DFT results

ZnCd2Mg2S5 (Cm, monoclinic) was studied in PBEsol, where its unit cell dimension a equals 13.26 angstrom, its unit-cell edge length b equals 3.998 angstrom, its c lattice constant equals 9.820 angstrom, its ρ equals 3.653 g/cm3, its average distance from each atom to its closest neighbor equals 2.412 angstrom and its ∠(a, c) of the conventional cell equals 119.3 °.
PNO2F6 (C2/m, monoclinic) was studied in QSGW, where its calculated band-gap energy equals 11.45 eV.
Within rVV10, 1T-PdSe2 (P-3m1, trigonal) (initial space group C2/m) is found to have an average DOS within approximately ±0.2 eV of the Fermi level of 0.439 states/eV per atom, a mean Fermi speed of 5.300 10⁵ m/s and an energy relative to the Pnnm phase of -28.44 meV per atom.
Within r2SCAN, SrSbVO5 (P-1, triclinic) ((100)-plane biaxial strain: -2%) is found to have a mean atomic volume of 15.3 Å³ per atom.
Zr6N (P-31m, trigonal) (-1% [11-20] uniaxial strain) was studied in r2SCAN, where its mean lateral strain ε_lat equals 0.276 %.
Au3CuRb4O8 (Cm, monoclinic) (pressurized to 1 GPa) was studied in PBEsol, where its mean atomic volume equals 20.1 Å³ per atom.
Within PBEsol, NiRhPdGa (F-43m) is found to have a net spin moment of 0.20 μB/atom.
Within PBEsol, Pb4SSeTe2 (P4/mmm, tetragonal) is found to have a mean atomic volume of 30.5 Å³ per atom.
ScLa2Te (Cmme, orthorhombic) was studied in PET-MAD-S 1.6 (machine-learned potential), where its mean atomic volume equals 33.7 Å³ per atom.
Within PET-OMat-S (machine-learned potential), Zn2MnO3 (P-3m1) is found to have a lowest Γ-point phonon frequency excluding acoustic modes (imaginary reported as negative) of 102.7 cm^-1.
Within MACE-MPA-0 (machine-learned potential), RuSc6Te2 (P-62m, hexagonal) (-1.5% [1-100] uniaxial strain) is found to have a strain energy per atom of 0.896 meV per atom and a longitudinal stress in uniaxial tension (+) or compression (−) of -0.869 GPa.
Within r2SCAN, Sc4S3 (Cmmm, orthorhombic) ((001)-plane biaxial strain: -4.5%) is found to have a unit cell dimension a of 6.914 angstrom, a unit-cell edge length b of 9.755 angstrom, a c lattice constant of 3.771 angstrom, a ρ of 3.604 g/cm3, an average distance from each atom to its closest neighbor of 2.465 angstrom and a min. S–1NN distance of 2.439 angstrom.